First-principles data

| Compound | Symmetry | Method | Remark | Dominant Raman peak position (120–400 cm⁻¹ window) [1/cm] |
|---|---|---|---|---|
| Sc<sub>2</sub>Ti<sub>2</sub>O<sub>7</sub> | No. 12 | r2SCAN | with a line 70% as strong at 215 cm⁻¹ | 334 |